Computed values

compound & space group & case & functional & remark & result \\
\hline
AlTi3N2 & No. 194 & spin-orbit: if heavy & phonons alone in r2SCAN, at 300 K & - & phonon-limited electrical resistivity at 300 K 64.86 μΩ·cm; r2SCAN electron mean free path at 300 K, including any spin-orbit correction 3.6 nm \\
1T-hafnium(IV) selenide & No. 164 & scheme: MBD-FI, parts: layers & HSE06+TS & - & HSE06+TS exfoliation energy 26.0 meV/Å² \\
Be2Sn2As3P & No. 5 & - & a model fitted to full electron-phonon transport (PBEsol, on bands fitted to HSE06's, with spin-orbit coupling) & - & optimized power factor S²σ for electron doping (directional mean, model calibrated on full matrix elements) 20 μW/(cm K²) \\
double perovskite Ba2SmSbO6 & - & (311) facet & r²SCAN & may be polar & surface energy per unit area 1.5 J/m2 \\
aluminium arsenite (AlAsO3) & No. 148 & - & r²SCAN & - & density 3.81 g/cm3; E_hull (compound itself excluded from the hull) -3 meV atom⁻¹; E_coh per atom 5.28 eV atom⁻¹ \\
La3Rh4Ge4 & Immm & - & PBEsol & - & G 44 GPa; E-modulus 117 GPa \\
SrCaPb2O6 & Pmc21 & - & r²SCAN & - & ΔH_f -1.9 eV atom⁻¹ \\
HfZr2N & Cmc21 & - & r²SCAN & - & r.m.s. velocity on the Fermi surface 2.73 10⁵ m/s; ω_p (E ∥ a) 3.26 eV; plasma frequency along the b axis 1.61 eV; Drude plasma frequency for E ∥ c 2.48 eV \\
Sc5Al4 & P63/mcm & - & r²SCAN & - & ΔH_f -0.4 eV atom⁻¹ \\
LiCo3Ga4 & No. 47 & (112) facet & r²SCAN & - & surface energy per unit area 1.1 J/m2 \\
Ir5Ge7 & No. 107 & - & r²SCAN & - & intermediate-to-maximum principal plasma frequency ratio 1; total solar absorptance of a smooth, flat surface 50 %; light transmittance τ_v of a layer of thickness 200 nm under daylight illumination 0.00 %; plasmonic quality factor −ε_1/ε_2 at 555 nm 0.00; 555 nm reflectivity 48 %; reflectance difference between polarizations at 555 nm 7 points \\
VTe4 & No. 124 & - & r2SCAN+rVV10, quasi-harmonic to first order & - & r²SCAN mean coefficient of linear thermal expansion (CLTE) between 300 and 1000 K 13.3 ×10⁻⁶ K⁻¹; (∂P/∂T)_V at 300 K (r2SCAN) 1.36 MPa/K; average Grüneisen parameter at 300 K from dispersion-corrected r2SCAN 1.001; r2SCAN-calculated average linear thermal expansivity at T = 300 K 13.0 ×10⁻⁶ K⁻¹ \\